wurtzite gallium mononitride (P6₃mc), P at an interstitial site (Pᵢ), charge q = 0, spin moment 1 μB, n_def = 1×10²⁰ cm⁻³, orientationally averaged by PBEsol (partly with r2SCAN force constants) + T-matrix and Boltzmann transport (remark: the same calculation in r2SCAN missed its lab check; leaves out scattering by the defect's spin or reorientation; from a small supercell, whose images affect the defect strongly) => phonon thermal conductivity degradation (T = 300 K) 58 %, increase in thermal resistivity at 300 K 6.3 m K/kW
4H-carborundum (P6₃mc), Zn-for-Si substitution (Zn_Si), polytype 4H, site Si_h, q = -1, unpaired electrons: 1, N_def = 1E20 cm^-3, carrier scattering excluded, direction-averaged by HSE06 (partly with r2SCAN force constants) + T-matrix and Boltzmann transport (remark: the same calculation in r2SCAN missed its lab check on dopants that give free carriers; the defect's scattering is probably a little low; leaves out scattering by the defect's spin or reorientation; rough, as its electronic state depends on the k-points) => phonon thermal conductivity degradation (T = 300 K) 60 %, increase in thermal resistivity at 300 K 3.2 m K/kW
bixbyite In2O3 (Ia-3), interstitial N, charge +3, no free-carrier scattering, 1e20 defects/cm³ by HSE06 (partly with r2SCAN force constants) + T-matrix and Boltzmann transport (remark: the same calculation in r2SCAN missed its lab check on dopants that give free carriers; the defect's scattering is probably a little low; rough, as an atom is too loosely held to be harmonic) => phonon thermal conductivity degradation (T = 300 K) 25 %, increase in thermal resistivity at 300 K 26 m K/kW
zinc-blende ZnSe, C-for-Se substitution (C_Se), [defect] = 1×10²⁰ cm⁻³, q = -2, ignoring scattering from mobile carriers by r2SCAN + T-matrix and Boltzmann transport (remark: this method missed its lab check on dopants that give free carriers; the defect's scattering is probably a little low) => phonon thermal conductivity degradation (T = 300 K) 24 %, increase in thermal resistivity at 300 K 17 m K/kW
hexagonal indium mononitride, As-for-N substitution (As_N), neutral defects, 1 × 10²⁰ cm⁻³, directionally averaged by HSE06 (partly with r2SCAN force constants) + T-matrix and Boltzmann transport (remark: the same calculation in r2SCAN missed its lab check) => phonon thermal conductivity degradation (T = 300 K) 52 %, increase in thermal resistivity at 300 K 8.3 m K/kW
C (carbon) (Fd3̄m), substitutional Ti (Ti_C), charge state -1, 1 unpaired electron, free-carrier scattering neglected, defect concentration 1 × 10²⁰ cm⁻³ by r2SCAN + T-matrix and Boltzmann transport (remark: this method missed its lab check on dopants that give free carriers; leaves out scattering by the defect's spin or reorientation; rough, as its electronic state depends on the k-points) => phonon thermal conductivity degradation (T = 300 K) 80 %, increase in thermal resistivity at 300 K 1.7 m K/kW
α-aluminum(III) oxide, Se-for-O substitution (Se_O), charge state +4, off-site Se (interstitial–vacancy-like), free-carrier scattering neglected, defect concentration 1×10²⁰ cm⁻³, directionally averaged by PBEsol (partly with r2SCAN force constants) + T-matrix and Boltzmann transport (remark: the same calculation in r2SCAN missed its lab check on dopants that give free carriers; the defect's scattering is probably a little low) => phonon thermal conductivity degradation (T = 300 K) 41 %, increase in thermal resistivity at 300 K 19 m K/kW
β-Ga2O3 (C2/m), interstitial Ni, charge +2, 2 unpaired electrons, no free-carrier scattering, 1e20 defects/cm³, averaged over directions by PBEsol (partly with r2SCAN force constants) + T-matrix and Boltzmann transport (remark: the same calculation in r2SCAN missed its lab check on dopants that give free carriers; the defect's scattering is probably a little low; leaves out scattering by the defect's spin or reorientation; probably a little high, from the phonon mesh) => phonon thermal conductivity degradation (T = 300 K) 25 %, increase in thermal resistivity at 300 K 19 m K/kW
ZnTe (F-43m), interstitial H, charge -1, no free-carrier scattering, 1e20 defects/cm³ by HSE06 (partly with r2SCAN force constants) + T-matrix and Boltzmann transport (remark: the same calculation in r2SCAN missed its lab check on dopants that give free carriers; the defect's scattering is probably a little low; rough, as an atom is too loosely held to be harmonic) => phonon thermal conductivity degradation (T = 300 K) 62 %, increase in thermal resistivity at 300 K 91 m K/kW
zinc-blende gallium(III) antimonide, Sn-for-Sb substitution (Sn_Sb), [defect] = 1×10²⁰ cm⁻³, q = -1, ignoring scattering from mobile carriers by r2SCAN + T-matrix and Boltzmann transport (remark: this method missed its lab check on dopants that give free carriers; the defect's scattering is probably a little low) => phonon thermal conductivity degradation (T = 300 K) 10 %, increase in thermal resistivity at 300 K 3.1 m K/kW
AlSb (F-43m), Mo on Al's site, charge +1, 2 unpaired electrons, no free-carrier scattering, 1e20 defects/cm³ by r2SCAN + T-matrix and Boltzmann transport (remark: this method missed its lab check on dopants that give free carriers; the defect's scattering is probably a little low; leaves out scattering by the defect's spin or reorientation) => phonon thermal conductivity degradation (T = 300 K) 55 %, increase in thermal resistivity at 300 K 19 m K/kW
B4 zinc monoxide, Mo-for-Zn substitution (Mo_Zn), q = +2, S = 2/2, n_def = 1×10²⁰ cm⁻³, without phonon–carrier scattering, orientational average by r2SCAN + T-matrix and Boltzmann transport (remark: this method missed its lab check on dopants that give free carriers; the defect's scattering is probably a little low; leaves out scattering by the defect's spin or reorientation; rough, as an atom is too loosely held to be harmonic; its structure depends on the supercell's size) => phonon thermal conductivity degradation (T = 300 K) 45 %, increase in thermal resistivity at 300 K 17 m K/kW
monoclinic zirconium(IV) oxide, vacancy on O's site, threefold-coordinated O site, neutral charge state, defect concentration 1×10²⁰ cm⁻³, directionally averaged by r2SCAN + T-matrix and Boltzmann transport (remark: this method missed its lab check; the change in the bonds probably reaches beyond the atoms calculated; the host's anharmonic force constants fit less well than usual; a lower structure may have been missed; this charge state may not be the stable one) => phonon thermal conductivity degradation (T = 300 K) 11 %, increase in thermal resistivity at 300 K 11 m K/kW
zinc-blende boron nitride, Mo at an interstitial site (Moᵢ), 1 × 10²⁰ neutral defects per cubic centimeter by HSE06 (partly with r2SCAN force constants) + T-matrix and Boltzmann transport (remark: the same calculation in r2SCAN missed its lab check; from a small supercell, whose images affect the defect strongly) => phonon thermal conductivity degradation (T = 300 K) 81 %, increase in thermal resistivity at 300 K 4.6 m K/kW
B1 magnesium monoxide, Hf-for-Mg substitution (Hf_Mg), charge state +1, 1 unpaired electron, free-carrier scattering neglected, defect concentration 1 × 10²⁰ cm⁻³ by r2SCAN + T-matrix and Boltzmann transport (remark: this method missed its lab check on dopants that give free carriers; the defect's scattering is probably a little low; leaves out scattering by the defect's spin or reorientation) => phonon thermal conductivity degradation (T = 300 K) 38 %, increase in thermal resistivity at 300 K 12 m K/kW
wurtzite beryllium monoxide, B at an interstitial site (Bᵢ), q = +3, defect density 1×10²⁰ cm⁻³, without phonon-carrier scattering, orientational average by r2SCAN + T-matrix and Boltzmann transport (remark: this method missed its lab check on dopants that give free carriers; the defect's scattering is probably a little low) => phonon thermal conductivity degradation (T = 300 K) 60 %, increase in thermal resistivity at 300 K 4.2 m K/kW